First-principles data

SnSi2O6 [C222], +2.4% biaxial strain in the (001) plane, other dimensions held by mBJ (remark: doubtful) => hole effective mass (harmonic mean over directions) 3.073 m0
C$_2$HgN$_2$Se$_2$ [C2/m, no. 12], at a pressure of 0.5 GPa by rev-vdW-DF2 => hole effective mass (harmonic mean over directions) 0.924 m0